DFT-HSE06 gives orthorhombic LaYbSe₂S [Cmc2₁] (+2.25% [010] uniaxial strain) a volume per atom of 25.9 Å3/atom.

DFT-HSE06 predicts that triclinic Zn₂HgTe₃ [P1] (+1.2% [001] uniaxial strain) has a volume per atom of 28.0 Å3/atom.

DFT-PBEsol gives tetragonal AgZrNO [P4/mmm] (5 GPa) a volume per atom of 11.8 Å3/atom.

DFT-HSE06 gives cubic AuGeSb [F-43m] a volume per atom of 23.4 Å3/atom.